First-principles data

- Ru replacing Al at the Σ11(113)[1-10] symmetric tilt GB of L1_2-Al<sub>3</sub>Sc, one solute atom per 1.11 nm²: RPBE (remark: not checked against measurements) energy change on moving the solute from a substitutional site in bulk Al<sub>3</sub>Sc to the most stable segregation site 0.17 eV
- W substituting for Al at the coincidence interface of Al3Sc(111) with Ru(0001), one solute atom per 0.87 nm², matched at 3:13 surface cells, rotated by 16.1°, Ru strained by 2.7% and 2.7%: r²SCAN (remark: not checked against measurements; an idealized interface, with no sites tried inside the Ru) energy change on moving the solute from a substitutional site in bulk Al<sub>3</sub>Sc to the most stable segregation site -0.18 eV